Computed values

Within r²SCAN+rVV10, Cs$_2$KLuSb$_2$ (Ibam, orthorhombic) is found to have a field gradient Vzz (Sb) of 5.92 ×10²¹ V/m², a field gradient's asymmetry (Sb) of 0.29, a quadrupole coupling size (Sb) of 77.7 MHz and a highest NQR line (Sb) of 22.9 MHz.

Ti4Nb4Al (Fmmm) was studied in r2SCAN, where its nearest neighbours (Ti–Ti) equals 2.76 Å, its nearest neighbours (Nb–Nb) equals 2.78 Å, its nearest neighbours (Ti–Nb) equals 2.82 Å and its nearest neighbours (Ti–Al) equals 2.83 Å.

Rb$_3$K$_3$CoF$_8$ (R$\bar{3}$m, rhombohedral) was studied in HSE06, where its computed band gap equals 4.29 eV.

Co2Ni3 (R-3m) was studied in r2SCAN, where its formation energy equals 0.01 eV/atom.

Zr$_3$Pd$_2$Al$_7$ (R$\bar{3}$m, rhombohedral) was studied in r2SCAN, where its bulk modulus equals 133 GPa.

Within r²SCAN+U, Sr3Ni2O6 (I4/mmm) is found to have a bulk modulus of 114 GPa.

PrYCl3 (C2/m) was studied in HSE06 (remark: 4f levels left out), where its computed band gap equals 1.07 eV.

NiAl2Br8 (C2/c) was studied in r²SCAN+U+rVV10 shifted to the HSE06 gap, where its refractive index at long wavelengths equals 1.86, its electronic permittivity equals 3.44, its refractive index at 589 nm equals 1.90, its birefringence at long wavelengths equals 0.044, its birefringence at 589 nm equals 0.053 and its Abbe number equals 25.